DFT results

Compound & Space group & Case & Theory & γ$_{surf}$ [J m⁻²] \\
\hline
(010)-oriented AlF$_{5}$Li$_{2}$ surface & Cmcm & - & r²SCAN & 0.4 \\
(31$\bar{1}$)-oriented N$_{2}$Ti$_{5}$ surface & C2/c & - & r²SCAN & 2.5 \\
(102)-oriented AlBCu$_{2}$Se$_{4}$ surface & I$\bar{4}$ & - & r²SCAN & 0.5 \\
(110)-oriented Fe$_{13}$Ge$_{3}$ surface & Pm$\bar{3}$m & - & r²SCAN & 1.9 \\
MnFeGa & P63/mmc & (21-30) surface & r²SCAN & 1.8 \\
(001)-oriented Ba$_{2}$O$_{3}$Pd surface & Immm & - & r²SCAN & 0.5 \\